DFT results

HSE run on hexagonal Nb3NiSe6 in No. 182, Co substituting for Ni, 1 in 4 (remark: not the ground state) finished: net spin moment of the cell = 8.295 μB, largest spin moment on one atom = 2.415 μB
r²SCAN+SOC run on cubic YScAgIn in No. 216, neutral Y antisite on the In site, 32-atom cell, from the pure elements finished: defect formation energy = 3.08 eV
GGA-PBEsol run on tetragonal Ag8In in No. 139, (100) surface plane, 8.7 Å film finished: surface energy = 1.14 J/m2
r²SCAN run on monoclinic Mo2As2P in No. 8 finished: density = 7.346 g/cm³, mean distance to the nearest neighbour = 2.455 Å, lattice constant a = 13.35 Å, lattice constant b = 3.225 Å, lattice constant c = 9.520 Å, β of the conventional cell = 124.7 °
GGA-PBEsol run on tetragonal Zr2FeIn in No. 123, (110) surface plane, 11.1 Å film finished: work function = 4.05 eV
GGA-PBEsol run on PdAu8Zn6 in R-3, (0001) surface, 10.6 Å film finished: work function = 4.96 eV
r²SCAN run on trigonal Zr8Al4CN3 in No. 164, F substituting for N (site 2 of 2), 1 in 9 finished: density of states within about 0.4 eV of the Fermi level = 0.404 states/eV per atom
HSE run on orthorhombic Ti4NiAl7 in No. 71, neutral Al vacancy (next to 6 Al, 2 Ni and 4 Ti), 36-atom cell finished: density of states within about 0.4 eV of the Fermi level = 0.426 states/eV per atom